First-principles data

r²SCAN-D4//ωB97X-D3(BJ) (ωB97X-V for some structures) run on the product complex of the gas-phase ligand exchange WH3(O)Cl + SiH4 → WH4(O) + SiH3Cl, singlet (remark: not checked against measurements) finished: H_rel (298 K, separated reactants as zero) = 8.3 kJ mol⁻¹
PBE0-D3(BJ)//ωB97X-D3(BJ) run on reactant complex (RC) of the protolysis MoOCl2F2(g) + HF(g) → MoOClF3(g) + HCl(g), in the singlet electronic state (remark: not checked against measurements) finished: H_rel (298 K, separated reactants as zero) = -24.1 kJ mol⁻¹
r²SCAN-D4//ωB97X-D3(BJ) run on the product complex of the gas-phase ligand exchange NbH3F2 + SiH4 → NbH4F + SiH3F, singlet (remark: not checked against measurements) finished: H_rel (298 K, separated reactants as zero) = 6.4 kJ mol⁻¹
ωB97M-V//ωB97X-D3(BJ) run on pre-reaction complex of the gas-phase ligand exchange WH2Cl4 + BH3 → WH3Cl3 + BH2Cl, in the singlet electronic state (remark: not checked against measurements) finished: H_rel (298 K, separated reactants as zero) = -79.3 kJ mol⁻¹